SiO$_{2}$ (silicon(IV) oxide) (I$\bar{4}$2d, no. 122) by r²SCAN → nearest neighbours (Si–O) 1.61 Å
K2CeCrSe4 (P2/m) by r2SCAN+rVV10 → nearest neighbours (Cr–Se) 2.67 Å, nearest neighbours (Ce–Se) 2.91 Å, nearest neighbours (K–Se) 3.17 Å
Y$_{2}$CoNiGe$_{4}$ (Amm2, no. 38) by r²SCAN → nearest neighbours (Co–Ge) 2.25 Å, nearest neighbours (Ni–Ge) 2.27 Å, nearest neighbours (Y–Ge) 3.08 Å
NaTiSe2 (R-3m) by r²SCAN → nearest neighbours (Ti–Se) 2.63 Å, nearest neighbours (Na–Se) 2.94 Å
CrTi4Te8 (C2/m) by r2SCAN+rVV10 → nearest neighbours (Ti–Te) 2.72 Å, nearest neighbours (Cr–Te) 2.77 Å
SrPd9Ga2 (I41/amd) by r²SCAN → nearest neighbours (Pd–Ga) 2.59 Å, nearest neighbours (Sr–Pd) 3.30 Å
Ba$_{5}$La (P2/m, no. 10) by r²SCAN → nearest neighbours (Ba–La) 4.04 Å, nearest neighbours (Ba–Ba) 4.23 Å
SrMg2RuGa (P4/mmm) by r²SCAN → nearest neighbours (Ru–Ga) 2.42 Å, nearest neighbours (Mg–Ru) 2.50 Å, nearest neighbours (Sr–Mg) 3.48 Å
Sr$_{3}$LaPd$_{8}$ (R3m, no. 160) by r²SCAN → nearest neighbours (Pd–Pd) 2.76 Å, nearest neighbours (Sr–Pd) 3.21 Å, nearest neighbours (La–Pd) 3.23 Å
Mg$_{3}$Cd$_{2}$O$_{4}$(OH)$_{2}$ (P$\bar{3}$m1, no. 164) by r2SCAN+rVV10 → nearest neighbours (O–H) 0.96 Å, nearest neighbours (Mg–O) 2.08 Å, nearest neighbours (Cd–O) 2.33 Å
K$_{3}$CdF$_{6}$ (P2$_{1}$/c, no. 14) by r²SCAN → nearest neighbours (Cd–F) 2.12 Å, nearest neighbours (K–F) 2.54 Å
UNpO$_{5}$ (C2/c, no. 15) by r²SCAN → nearest neighbours (U–O) 1.91 Å, nearest neighbours (Np–O) 2.01 Å
C$_{6}$H$_{5}$IO (P2$_{1}$/c, no. 14) by r2SCAN+rVV10 → nearest neighbours (C–H) 1.08 Å, nearest neighbours (C–C) 1.39 Å, nearest neighbours (O–I) 2.03 Å
Cs2CaSnBr6 (Fm-3m) by r2SCAN+rVV10 → nearest neighbours (Ca–Br) 2.83 Å, nearest neighbours (Sn–Br) 2.91 Å, nearest neighbours (Cs–Br) 4.06 Å
LiSnN (C2/m, no. 12) by r2SCAN+rVV10 → nearest neighbours (Li–N) 2.06 Å, nearest neighbours (Sn–N) 2.18 Å
TlAlP2S7 (C2) by r²SCAN → nearest neighbours (P–S) 2.02 Å, nearest neighbours (Al–S) 2.40 Å, nearest neighbours (Tl–S) 3.38 Å
YNi$_{2}$Ga$_{5}$ (Immm, no. 71) by r²SCAN → nearest neighbours (Ni–Ga) 2.29 Å, nearest neighbours (Y–Ni) 3.11 Å
Rb2Pd(NO2)2Cl2 (Cmce) by r²SCAN → nearest neighbours (N–O) 1.24 Å, nearest neighbours (Pd–N) 2.02 Å, nearest neighbours (Pd–Cl) 2.34 Å, nearest neighbours (Rb–O) 3.06 Å
K$_{3}$Tl$_{3}$NiF$_{8}$ (R$\bar{3}$m, no. 166) by r2SCAN+U → nearest neighbours (Ni–F) 2.05 Å, nearest neighbours (K–F) 2.59 Å, nearest neighbours (Tl–F) 2.73 Å
CuAg$_{4}$Zn$_{5}$ (P4/mmm, no. 123) by r²SCAN → nearest neighbours (Cu–Zn) 2.53 Å, nearest neighbours (Ag–Zn) 2.74 Å
KLi$_{2}$VO$_{4}$ (I$\bar{4}$2m, no. 121) by r²SCAN → nearest neighbours (V–O) 1.72 Å, nearest neighbours (Li–O) 2.08 Å, nearest neighbours (K–O) 2.58 Å
Ni$_{4}$In (I4/m, no. 87) by r²SCAN → nearest neighbours (Ni–Ni) 2.39 Å, nearest neighbours (Ni–In) 2.61 Å
AgAl$_{6}$ (R$\bar{3}$, no. 148) by r²SCAN → nearest neighbours (Al–Al) 2.81 Å, nearest neighbours (Ag–Al) 2.84 Å
TmAl$_{2}$ (Fd$\bar{3}$m, no. 227) by r²SCAN → nearest neighbours (Al–Al) 2.74 Å, nearest neighbours (Tm–Al) 3.22 Å
K$_{3}$Sm$_{2}$AcTe$_{6}$ (C2/m, no. 12) by r2SCAN+rVV10 → nearest neighbours (Sm–Te) 3.16 Å, nearest neighbours (Ac–Te) 3.30 Å, nearest neighbours (K–Te) 3.43 Å
olivine-type NaYbGeO$_{4}$ by r²SCAN → nearest neighbours (Ge–O) 1.73 Å, nearest neighbours (Yb–O) 2.17 Å, nearest neighbours (Na–O) 2.33 Å
RbInMo$_{2}$O$_{8}$ (rubidium indium molybdate) (Pnma, no. 62) by r²SCAN → nearest neighbours (Mo–O) 1.71 Å, nearest neighbours (In–O) 2.13 Å, nearest neighbours (Rb–O) 2.81 Å
CuMgPtO$_{4}$ (Imma, no. 74) by r²SCAN → nearest neighbours (Cu–O) 1.97 Å, nearest neighbours (Mg–O) 1.98 Å, nearest neighbours (Pt–O) 2.02 Å
CuZnP$_{2}$O$_{7}$ (P$\bar{1}$, no. 2) by r²SCAN → nearest neighbours (P–O) 1.50 Å, nearest neighbours (Cu–O) 1.89 Å, nearest neighbours (Zn–O) 1.97 Å
SrCrN$_{3}$ (Cmcm, no. 63) by r²SCAN → nearest neighbours (N–N) 1.29 Å, nearest neighbours (Cr–N) 1.77 Å, nearest neighbours (Sr–N) 2.65 Å
MgZn5 (Cmmm) by r²SCAN → nearest neighbours (Zn–Zn) 2.66 Å, nearest neighbours (Mg–Zn) 2.79 Å
NaCo2CrF8 (Cmmm) by r2SCAN+U → nearest neighbours (Cr–F) 1.91 Å, nearest neighbours (Co–F) 2.01 Å, nearest neighbours (Na–F) 2.13 Å